Relaxed structures from a DFT study of Si on P's site at the In core of the 30° Shockley partial in InP (F-43m)

They can include metastable forms and reference structures, such as a clean host or a free molecule. Learned potentials proposed many of the starting structures, and made any amorphous part.

The defect in the dipole's cell (In288P287Si, charge +3), relaxed in r2SCAN:
576
Lattice="22.3452 -20.4671 0.9988 21.172 20.4671 -0.9253 0 0 16.707" pbc="T T T"
P 13.011 9.766 -0.391
P 27.511 9.79 -0.251
In 15.431 10.624 -0.279
In 29.909 10.643 -0.343
P 15.462 13.194 -0.272
P 17.895 6.386 -0.221
P 25.141 6.376 -0.178
In 20.309 7.228 -0.182
In 27.532 7.245 -0.234
P 20.283 9.783 -0.21
In 22.693 10.63 -0.202
P 22.698 13.185 -0.175
In 17.888 14.033 -0.189
In 25.102 14.038 -0.205
P 22.808 2.965 -0.086
In 17.968 3.835 -0.143
In 25.199 3.825 -0.104
P 17.968 16.6 -0.106
P 25.13 16.591 -0.13
In 20.394 17.465 -0.079
In 15.864 0.439 0.044
P 13.525 -0.481 0.142
P 27.796 -0.454 0.089
P 20.553 -0.431 0.058
In 22.956 0.414 0.056
In 30.137 0.492 0.066
P 18.3 -3.828 0.209
P 25.561 -3.845 0.231
In 20.706 -2.982 0.181
In 13.551 -3.033 0.291
In 27.975 -3.017 0.282
P 30.526 -7.245 0.404
P 32.96 -3.777 0.434
In 11.177 -6.561 0.477
In 32.951 -6.376 0.497
P 11.228 -4.049 0.489
P 8.741 -7.287 0.614
In 6.348 -3.008 0.729
In 35.412 -3.04 0.781
P 6.387 -0.447 0.862
In 4.055 0.467 0.975
P 35.686 -0.447 1.098
P 42.921 -0.437 1.068
In 40.531 0.433 1.116
P 4.407 2.999 1.23
In 6.862 3.827 1.298
P 6.921 6.382 1.419
In 35.988 3.954 1.458
P 35.983 6.478 1.532
P 9.972 -0.638 1.627
In 33.541 0.676 1.649
In 9.362 7.191 1.622
P 11.894 2.915 1.72
P 33.569 3.161 1.711
In 31.138 7.305 1.725
P 31.136 9.839 1.736
In 11.797 10.641 1.675
P 14.248 6.371 1.774
P 16.654 9.784 1.819
In 26.304 10.638 1.844
In 14.305 3.816 1.853
In 28.774 3.877 1.925
P 21.524 6.377 1.915
P 28.755 6.417 1.854
In 16.668 7.224 1.857
In 23.928 7.229 1.909
P 23.902 9.782 1.885
In 19.072 10.627 1.877
P 19.093 13.188 1.9
P 26.304 13.188 1.869
In 21.508 14.04 1.922
P 19.186 2.974 1.968
P 26.413 2.969 1.995
In 21.591 3.824 1.991
P 21.57 16.6 2.003
In 23.982 17.468 1.984
In 12.244 0.406 2.144
In 21.95 -16.613 2.223
P 16.957 -0.427 2.193
P 24.185 -0.444 2.156
P 31.39 -0.44 2.186
In 19.357 0.427 2.152
In 26.57 0.421 2.153
P 19.53 -17.48 2.259
P 22.009 -14.058 2.319
In 24.431 -13.209 2.332
In 22 -6.39 2.345
P 21.925 -3.836 2.278
In 17.106 -2.978 2.302
In 24.332 -2.998 2.3
In 17.228 -13.163 2.375
P 24.449 -10.65 2.37
P 17.209 -10.62 2.414
In 19.622 -9.78 2.368
In 26.872 -9.812 2.421
P 19.587 -7.23 2.357
P 26.862 -7.247 2.397
In 14.756 -6.394 2.442
P 14.712 -3.843 2.406
P 29.243 -3.839 2.394
In 29.286 -6.415 2.474
In 9.963 -3.1 2.47
In 31.673 -3.022 2.466
P 31.727 -10.699 2.57
In 12.376 -9.799 2.558
P 12.359 -7.258 2.602
P 34.163 -7.245 2.618
In 7.533 -6.436 2.71
In 36.595 -6.429 2.809
P 7.561 -3.887 2.767
In 7.819 0.427 2.795
P 36.65 -3.848 2.881
In 39.097 -3.022 2.977
P 2.96 -0.44 3.08
In 0.576 0.436 3.124
P 39.292 -0.453 3.182
In 36.946 0.484 3.213
P 8.135 2.924 3.371
P 37.111 3.02 3.523
In 34.784 7.294 3.644
In 10.595 3.716 3.747
P 10.585 6.299 3.733
In 32.315 3.97 3.814
P 32.365 6.488 3.8
In 13.002 7.196 3.843
P 13.008 9.771 3.783
In 29.921 10.669 3.834
In 27.536 7.261 3.943
P 27.521 9.807 3.926
In 15.431 10.621 3.898
P 15.458 13.192 3.908
P 15.531 2.963 3.977
P 29.991 3.008 4.014
In 17.953 3.816 4.04
P 17.889 6.373 3.958
P 25.147 6.385 3.999
In 20.304 7.223 3.997
P 20.286 9.78 3.968
In 22.697 10.634 3.976
P 22.715 13.193 4.001
In 17.884 14.029 3.987
In 25.123 14.055 3.971
P 25.192 16.614 4.045
P 22.813 2.97 4.09
In 25.201 3.834 4.074
P 17.946 16.595 4.065
In 20.372 17.457 4.096
P 20.592 -0.436 4.231
In 15.668 0.421 4.244
In 22.981 0.421 4.233
In 30.131 0.475 4.241
P 23.13 -17.476 4.309
In 25.557 -16.614 4.324
P 27.786 -0.458 4.262
In 18.362 -16.595 4.358
P 25.628 -14.059 4.425
In 20.817 -13.193 4.414
P 23.213 -7.239 4.441
In 18.382 -6.389 4.448
P 18.318 -3.838 4.385
P 25.569 -3.846 4.401
In 20.717 -2.988 4.36
P 13.227 -0.436 4.369
P 18.399 -14.045 4.452
In 28.056 -13.219 4.499
P 28.088 -10.656 4.522
P 20.819 -10.639 4.454
In 16.009 -9.785 4.514
In 23.238 -9.796 4.455
P 15.978 -7.24 4.513
In 25.633 -6.408 4.475
In 13.478 -2.983 4.473
In 27.986 -3.019 4.457
P 13.604 -10.643 4.61
In 30.518 -9.824 4.64
P 30.524 -7.245 4.586
P 32.97 -3.781 4.595
In 32.948 -6.384 4.684
In 11.114 -6.348 4.663
P 11.059 -3.763 4.682
P 8.735 -7.253 4.792
In 6.437 -3.001 4.897
In 35.42 -3.033 4.97
P 6.726 -0.442 4.988
In 4.282 0.425 5.12
P 42.863 -0.447 5.25
P 35.69 -0.445 5.278
In 40.488 0.437 5.296
P 4.443 2.978 5.397
In 6.886 3.81 5.456
In 35.99 3.948 5.639
P 6.932 6.372 5.583
P 35.983 6.474 5.721
In 33.54 0.675 5.821
In 9.366 7.191 5.792
P 11.844 2.88 5.926
P 33.569 3.16 5.888
In 31.136 7.305 5.9
P 31.135 9.838 5.909
In 11.797 10.643 5.853
In 14.277 3.784 6.039
P 14.235 6.346 5.95
P 28.754 6.415 6.026
In 16.657 7.211 6.032
P 16.65 9.774 5.994
In 26.301 10.634 6.022
P 19.191 2.974 6.142
In 28.773 3.874 6.096
P 21.525 6.377 6.092
In 23.928 7.228 6.086
P 23.9 9.78 6.063
In 19.069 10.623 6.051
P 19.094 13.185 6.073
P 26.298 13.182 6.053
In 21.509 14.04 6.093
In 23.987 17.477 6.14
P 26.411 2.968 6.17
In 21.595 3.824 6.167
P 21.577 16.601 6.165
P 16.976 -0.437 6.292
P 24.18 -0.445 6.341
In 19.368 0.426 6.29
In 26.566 0.419 6.335
P 19.519 -17.479 6.435
In 21.94 -16.609 6.402
P 31.389 -0.44 6.358
P 22.004 -14.055 6.496
In 24.424 -13.2 6.511
P 24.446 -10.644 6.547
In 19.622 -9.781 6.549
P 19.586 -7.23 6.541
In 21.999 -6.392 6.526
P 14.711 -3.853 6.532
P 21.927 -3.837 6.46
In 17.104 -2.986 6.46
In 24.335 -3 6.473
In 17.228 -13.164 6.554
P 17.208 -10.621 6.599
In 26.871 -9.81 6.603
P 26.862 -7.246 6.576
In 14.761 -6.402 6.599
P 29.244 -3.84 6.568
In 31.673 -3.022 6.635
In 12.108 0.399 6.565
P 31.728 -10.699 6.746
In 12.375 -9.805 6.689
P 12.361 -7.266 6.69
In 29.287 -6.416 6.661
P 34.161 -7.243 6.799
In 7.527 -6.449 6.902
In 9.929 -3.099 6.912
In 36.593 -6.428 6.991
P 7.53 -3.905 6.99
P 36.648 -3.848 7.065
In 39.096 -3.025 7.16
P 2.983 -0.428 7.172
In 0.589 0.436 7.248
In 7.679 0.442 7.22
P 39.287 -0.456 7.374
In 36.94 0.475 7.409
P 8.091 2.958 7.573
P 9.932 -0.629 7.737
P 37.111 3.011 7.702
In 34.776 7.327 7.821
In 10.562 3.733 7.942
P 10.576 6.31 7.911
In 32.32 3.974 7.993
P 32.366 6.495 7.976
In 13 7.193 8.015
P 13.012 9.763 7.952
In 29.908 10.642 8.013
P 17.894 6.386 8.134
In 27.532 7.245 8.122
P 20.282 9.783 8.145
P 27.511 9.789 8.104
In 15.431 10.623 8.072
P 15.463 13.193 8.085
In 25.102 14.038 8.149
P 15.559 2.97 8.151
P 29.992 3.02 8.184
In 17.967 3.835 8.212
P 25.141 6.376 8.177
In 20.309 7.228 8.173
In 22.692 10.63 8.153
P 22.698 13.185 8.179
In 17.888 14.033 8.162
P 17.974 16.599 8.233
P 25.13 16.591 8.224
P 22.808 2.965 8.27
In 25.199 3.825 8.254
In 20.398 17.465 8.266
P 27.79 -0.458 8.433
P 20.553 -0.431 8.414
In 15.864 0.439 8.399
In 22.956 0.414 8.414
In 30.129 0.489 8.414
P 23.136 -17.478 8.476
In 18.359 -16.599 8.538
In 25.566 -16.617 8.484
In 20.706 -2.983 8.537
P 13.525 -0.481 8.496
P 25.631 -14.062 8.591
P 18.399 -14.049 8.63
In 20.816 -13.195 8.593
P 20.821 -10.642 8.632
In 23.238 -9.798 8.635
P 23.216 -7.242 8.618
In 18.37 -6.381 8.627
P 18.3 -3.828 8.563
P 25.566 -3.847 8.573
In 13.551 -3.033 8.646
In 27.982 -3.021 8.634
In 28.063 -13.232 8.667
P 28.09 -10.666 8.697
In 15.996 -9.773 8.692
P 15.96 -7.225 8.693
In 25.634 -6.407 8.654
P 13.579 -10.602 8.787
In 30.518 -9.826 8.82
P 30.525 -7.247 8.767
In 11.177 -6.561 8.831
P 11.228 -4.049 8.843
P 32.956 -3.775 8.755
In 32.949 -6.377 8.873
P 8.741 -7.287 8.969
In 6.348 -3.008 9.083
In 35.408 -3.043 9.161
P 6.388 -0.447 9.215
In 4.054 0.465 9.328
P 42.916 -0.437 9.418
P 35.678 -0.449 9.466
In 40.525 0.432 9.47
P 4.406 2.997 9.584
In 6.862 3.824 9.651
In 35.987 3.95 9.809
P 6.92 6.378 9.773
P 35.983 6.475 9.884
P 9.972 -0.639 9.98
In 33.525 0.671 10
In 9.36 7.187 9.975
In 11.799 10.632 10.022
P 11.893 2.915 10.073
P 33.57 3.158 10.066
P 14.246 6.372 10.125
In 31.139 7.302 10.082
P 31.136 9.836 10.09
In 14.304 3.817 10.206
P 28.758 6.41 10.206
In 16.665 7.225 10.21
P 16.651 9.785 10.173
P 23.902 9.782 10.24
In 19.069 10.629 10.23
In 26.303 10.637 10.2
P 26.304 13.188 10.224
P 19.186 2.974 10.323
P 26.417 2.964 10.348
In 21.592 3.824 10.347
In 28.78 3.867 10.277
P 21.523 6.377 10.27
In 23.927 7.229 10.264
P 19.09 13.19 10.254
In 21.505 14.042 10.275
In 23.98 17.467 10.337
P 21.568 16.601 10.354
P 16.958 -0.427 10.548
P 24.19 -0.446 10.509
P 31.368 -0.436 10.511
In 12.244 0.406 10.498
In 19.358 0.427 10.507
In 26.579 0.415 10.51
P 19.527 -17.481 10.611
In 21.948 -16.615 10.576
P 21.931 -3.836 10.63
P 22.007 -14.06 10.673
In 17.227 -13.164 10.728
In 24.429 -13.21 10.686
P 24.446 -10.652 10.723
In 19.622 -9.781 10.721
P 19.588 -7.231 10.71
In 22 -6.391 10.699
P 29.242 -3.836 10.727
In 17.107 -2.978 10.657
In 24.342 -3.001 10.65
P 17.208 -10.622 10.767
In 26.87 -9.813 10.777
P 26.862 -7.249 10.751
In 14.756 -6.395 10.796
In 29.288 -6.41 10.843
P 14.712 -3.844 10.76
In 9.962 -3.101 10.825
In 31.684 -3.018 10.837
P 31.726 -10.707 10.926
In 12.376 -9.8 10.912
P 12.359 -7.259 10.956
P 34.164 -7.27 10.972
In 7.532 -6.436 11.064
P 7.559 -3.887 11.122
In 7.818 0.426 11.148
In 36.584 -6.421 11.162
P 36.678 -3.845 11.236
In 39.108 -3.025 11.32
P 2.959 -0.44 11.432
P 39.294 -0.453 11.535
In 0.574 0.435 11.475
In 36.948 0.488 11.579
P 8.135 2.922 11.725
P 37.114 3.026 11.875
In 34.784 7.292 11.997
In 10.594 3.715 12.1
P 10.584 6.297 12.087
P 13.006 9.768 12.137
In 32.32 3.963 12.173
P 32.367 6.483 12.154
In 13.002 7.196 12.196
In 29.921 10.668 12.188
P 15.529 2.966 12.332
P 17.887 6.374 12.312
In 27.539 7.256 12.297
P 20.283 9.783 12.321
P 27.522 9.803 12.279
In 15.425 10.626 12.251
In 22.694 10.636 12.329
P 15.453 13.195 12.261
In 17.877 14.034 12.341
In 25.121 14.055 12.325
P 22.817 2.968 12.444
P 29.995 3.004 12.368
In 17.952 3.817 12.393
In 25.206 3.831 12.428
P 25.149 6.382 12.352
In 20.301 7.225 12.35
P 22.712 13.195 12.355
P 17.948 16.599 12.418
P 25.188 16.615 12.4
In 20.372 17.456 12.449
P 27.797 -0.462 12.617
P 20.596 -0.437 12.585
In 15.667 0.423 12.597
In 22.987 0.419 12.587
In 30.148 0.468 12.599
P 23.127 -17.478 12.661
In 18.362 -16.592 12.711
In 25.554 -16.618 12.677
P 18.322 -3.838 12.738
In 20.723 -2.989 12.713
P 13.226 -0.436 12.723
P 25.624 -14.064 12.779
P 18.399 -14.043 12.805
In 20.817 -13.192 12.767
P 20.819 -10.638 12.808
In 23.237 -9.796 12.809
P 23.213 -7.239 12.794
In 18.383 -6.389 12.802
In 25.633 -6.407 12.828
P 25.574 -3.845 12.753
In 13.478 -2.983 12.826
In 27.999 -3.027 12.806
In 28.051 -13.226 12.853
P 28.08 -10.668 12.875
In 16.009 -9.785 12.868
P 30.528 -7.266 12.937
P 15.978 -7.241 12.866
Si 32.978 -3.768 12.938
P 13.604 -10.645 12.963
In 30.507 -9.829 12.993
In 11.114 -6.349 13.017
In 32.948 -6.343 13.031
P 11.059 -3.763 13.036
P 8.735 -7.254 13.146
In 6.434 -3.001 13.252
In 35.402 -3.029 13.326
P 6.725 -0.442 13.342
In 4.28 0.424 13.474
P 35.722 -0.433 13.649
P 42.866 -0.448 13.602
In 40.492 0.437 13.647
P 4.442 2.977 13.75
In 6.885 3.808 13.81
P 6.931 6.369 13.936
In 35.989 3.948 13.993
P 35.984 6.474 14.074
In 9.364 7.19 14.145
In 33.553 0.656 14.189
P 33.573 3.149 14.244
In 11.799 10.64 14.212
P 11.844 2.881 14.28
P 14.232 6.35 14.307
In 31.137 7.303 14.252
P 16.647 9.777 14.347
P 31.135 9.837 14.261
In 14.276 3.787 14.394
P 21.525 6.377 14.444
P 28.757 6.41 14.381
In 16.655 7.213 14.386
In 23.928 7.228 14.437
P 23.9 9.78 14.415
In 19.066 10.626 14.405
In 26.301 10.632 14.373
P 19.09 13.188 14.426
P 26.297 13.181 14.405
In 21.506 14.042 14.447
P 19.191 2.974 14.495
P 26.416 2.964 14.525
In 21.596 3.824 14.518
In 28.779 3.867 14.451
P 21.571 16.602 14.523
In 23.983 17.477 14.496
P 16.976 -0.436 14.645
In 19.369 0.426 14.642
P 24.188 -0.445 14.696
P 31.386 -0.429 14.732
In 26.577 0.415 14.687
P 19.52 -17.478 14.788
In 21.939 -16.609 14.755
P 22.003 -14.056 14.85
P 21.932 -3.836 14.815
In 17.105 -2.986 14.812
In 24.343 -3.001 14.826
In 17.228 -13.163 14.908
In 24.423 -13.2 14.864
P 24.445 -10.645 14.9
In 19.623 -9.78 14.902
P 19.587 -7.229 14.895
P 26.862 -7.247 14.928
In 22 -6.391 14.879
P 14.713 -3.853 14.885
P 29.226 -3.835 14.94
In 12.108 0.4 14.918
P 17.209 -10.62 14.953
In 12.376 -9.806 15.042
In 26.869 -9.809 14.953
P 12.362 -7.267 15.043
In 14.762 -6.402 14.952
In 29.289 -6.409 14.996
In 31.671 -3.032 14.968
P 31.728 -10.704 15.098
P 34.162 -7.261 15.146
In 7.527 -6.449 15.255
In 36.582 -6.42 15.342
P 7.529 -3.905 15.343
In 9.928 -3.099 15.265
P 36.671 -3.842 15.413
In 39.104 -3.024 15.521
P 2.984 -0.428 15.526
In 0.59 0.436 15.601
In 7.679 0.442 15.574
P 39.299 -0.454 15.73
In 36.959 0.493 15.755
P 8.091 2.959 15.927
P 9.932 -0.629 16.09
P 37.118 3.025 16.06
In 34.777 7.327 16.174
In 10.562 3.735 16.297
In 32.322 3.974 16.34
P 10.576 6.312 16.266
P 32.366 6.495 16.33
In 13 7.196 16.376
P 15.559 2.971 16.505
P 29.993 3.025 16.551
P 23.137 -17.477 16.829
In 25.566 -16.617 16.837
In 18.365 -16.593 16.893
P 25.632 -14.061 16.944
In 20.819 -13.193 16.947
P 18.402 -14.044 16.984
In 28.064 -13.231 17.019
P 28.09 -10.664 17.048
P 20.822 -10.64 16.986
In 15.996 -9.773 17.046
In 23.239 -9.796 16.988
P 15.96 -7.225 17.047
P 23.216 -7.24 16.972
In 18.371 -6.381 16.98
In 25.635 -6.406 17.003
P 13.579 -10.601 17.141
In 30.518 -9.824 17.165
